DFT results

RhPdZnAl (P4mm), at a pressure of 12 GPa by DFT-LDA => calculated VBM–CBM gap 0.00 eV